DFT results

Te diffusion via the O–Si⁴⁺–(AlH)_O pathway at the SiO$_2$/Si(001) interface (model B, site 30, ∠Si–O–Si = 153°, 157°) by HSE06 (VASP, on relaxed structures, arrangements: 3) -> energy difference for the hop (final minus initial) -2.13 eV
B migration along Se–Si⁴⁺–O (Se substituting for O) at the Si(001)/SiO$_2$ interface (model B, around site 27, Si–O–Si angles 153° and 144°) by r2SCAN (VASP, relaxed, arrangements: 8, spin orbit: False) -> energy difference for the hop (final minus initial) 1.23 eV
silicon migration pathway O–Si(IV)–O at the interface between (001) silicon and SiO$_2$ (model A, around site 16, 140° and 162° Si–O–Si angles) by r2SCAN (CP2K, on a learned potential's structure, basis: DZVP, repeats: 2x2x1) -> energy difference for the hop (final minus initial) 1.40 eV
atom of germanium moving along Si(III)–O–Si(IV) over the 158° Si–O–Si bridge (no. 28) at the interface between (110)-oriented silicon and SiO$_2$ (model D) by HSE06 (CP2K, on relaxed structures, auxiliary basis: admm-tz2p, cutoff ry: 1200, spin orbit: False) -> energy difference for the hop (final minus initial) -0.190 eV
site-to-site hopping of sulfur along the Si⁰–Si²⁺–O linkage at the SiO$_2$/Si(001) boundary (model A, entry 30, Si–Si bond of 2.39 Å, Si–O–Si bond angle of 141°) by HSE06 (VASP, on a learned potential's structure, mesh: 2) -> energy difference for the hop (final minus initial) 1.54 eV
C hopping along C(for Si³⁺)-C(for O)-C(for Si⁴⁺) at a Si(111)/SiO2 interface, model A (across 40: Si-O-Si 159°) by DFT-HSE06 -> energy difference for the hop (final minus initial) 0.000 eV, energy barrier for the hop 0.0100 eV
O diffusion through the O-Si⁴⁺-O unit at site 32 in a-SiO$_2$ model B (∠Si-O-Si = 129° and 137°) by r2SCAN (VASP, relaxed, arrangements: 3) -> energy difference for the hop (final minus initial) 0.150 eV
P hopping along Si⁰-Si¹⁺-O at a rough Si(001)/SiO2 interface (entry 29: Si-Si 2.36 Å, Si-O-Si 144°) by HSE06 (CP2K, on relaxed structures) -> energy difference for the hop (final minus initial) 0.740 eV
H hopping along Si⁰-Si²⁺-O at a Si(001)/SiO2 interface, model A (entry 20: Si-Si 2.36 Å, Si-O-Si 139°) with charge +1 by PET-MAD (a learned potential) -> energy difference for the hop (final minus initial) -0.03 eV, energy barrier for the hop 1.62 eV
B atom diffusing along Si(0)–Si(II)–O at the model B (001) Si–SiO$_2$ interface (entry 34, 2.34 Å Si–Si bond, 145° Si–O–Si angle) by DFT-HSE06 -> energy difference for the hop (final minus initial) 0.460 eV
Si hopping along O-Si⁴⁺-NH(for O) at a Si(001)/SiO2 interface, model A (around 19: Si-O-Si 144° and 155°) by r2SCAN (VASP, relaxed, arrangements: 3) -> energy difference for the hop (final minus initial) 0.750 eV
C hop NH (O site) → Si⁴⁺ → O at SiO$_2$/Si(001) (model A, around site 19, Si-O-Si = 144° and 155°) by DFT-HSE06 -> energy difference for the hop (final minus initial) 1.98 eV